Formula  Case  Method  Remark  ¹¹⁵In NQCC (C_Q) [MHz]  Asymmetry parameter η of the electric field gradient tensor
amorphous phase of InGaZnO4 (270 K/ps quench)  In atom (bonded to 6 O at 2.05 to 2.32 Å), pristine structure from quench run 6  DFT (r2SCAN)  such values missed their lab check, which had only other elements; a learned potential made the glass  180  0.83